DFT results

GaO4ScZn (#160) by LDA => mean electron effective mass 0.35 m_e